Simulation summary

Au1 Ni1 Sb1 Sn1 [#156], As_Sn defect, 1 out of 9
functional: HSE
substitution energy E_sub: 0.46 eV

La5Ru3Ga2 [I213], In substituting for Ga, 1 in 8
functional: HSE
substitution energy E_sub: 0.34 eV

InGa7P6Sb2 [Pm], Ge substituting for Sb (next to 3 Ga and 1 In), 1 in 4
functional: MACE-MPA-0+D3(BJ) (machine-learned potential)
substitution energy E_sub: 0.10 eV

Hf1 Si1 W1 [#62], In_Si defect, 1 out of 8
functional: MACE-MPA-0 (machine-learned potential)
substitution energy E_sub: 3.08 eV